compound & space group & case & theory & modulus of rigidity [GPa] & elastic modulus (E) [GPa] \\
\hline
tetragonal Ni$_{2}$Be$_{12}$C$_{3}$ & I4/mmm, tetragonal & ISPIN = 1 & r²SCAN & 173 & 394 \\